formula  symmetry  method  K$_{0}$ [GPa]
Nb$_{6}$S$_{5}$Te$_{3}$Tl  P$\bar{6}$  r²SCAN+rVV10  96